compound; space group; theory; modulus of rigidity (G) [GPa]; Young's modulus (Y) [GPa]
CuBO2; I-4m2; r2SCAN+U; 78; 209